Calculated properties

| Formula | Symmetry | Method | Result |
|---|---|---|---|
| Na5HfAs3 | P21/c | r2SCAN shifted to the HSE06 gap | refractive index in the long-wavelength limit 2.60; optical permittivity ε_opt 6.75; refractive index at a wavelength of 589 nm 3.26; long-wavelength Δn 0.039; optical anisotropy Δn (589 nm) 0.668; absorption threshold for vertical transitions at α = 1 μm⁻¹ 1.77 eV |
| LaMg2Zn | F-43m, cubic | r2SCAN | 5d-projected electron count per La site in the occupied bands 3.5; centroid of the occupied La 5d PDOS (EF = 0) -1.74 eV; 4f-projected electron count per La site in the occupied bands 0.1; centroid of the occupied La 4f PDOS (EF = 0) -0.85 eV; 3d-projected electron count per Zn site in the occupied bands 10; centroid of the occupied Zn 3d PDOS (EF = 0) -7.25 eV |
| Li3Sr2IrO6 | P-1, triclinic | r2SCAN | average volume per atom 12.5 Å^3/atom |
| Cu6TaO8 | F222, orthorhombic | r2SCAN+U | 3d-projected electron count per Cu site in the occupied bands 9.3; centroid of the occupied Cu 3d PDOS (EF = 0) -4.62 eV; 5d-projected electron count per Ta site in the occupied bands 2.2; centroid of the occupied Ta 5d PDOS (EF = 0) -6.33 eV; 2p-projected electron count per O site in the occupied bands 5.1; centroid of the occupied O 2p PDOS (EF = 0) -5.24 eV |